With r²SCAN on HSE06 geometries, we obtain for Mo on Ga's site in β-Ga2O3 in C2/m (charge 0, spin 3/2, on the Ga site with 6 O at a mean 2.00 Å, about Cs symmetry, nucleus: Ga with 4 O at 1.83 to 1.86 Å, 3.33 Å from the atom with the most spin) a nuclear quadrupole coupling constant (NQCC) of gallium-69 of 18.0 MHz and a spin density integrated over the atom's Voronoi cell of 0.005 electrons.
With HSE06, we obtain for the complex formed by gallium-site manganese and gallium-site silicon in alpha-GaN (charge +1, spin 2, about Cs symmetry, nucleus: Ga with 4 N at 1.94 to 1.95 Å, 3.2 Å from the atom with the most spin, mean of 2 alike) (remark: the sign means little, as η is near 1) a nuclear quadrupole coupling constant (NQCC) of gallium-69 of 4.19 MHz and an EFG asymmetry (V$_{xx}$ − V$_{yy}$)/V$_{zz}$ of 0.99.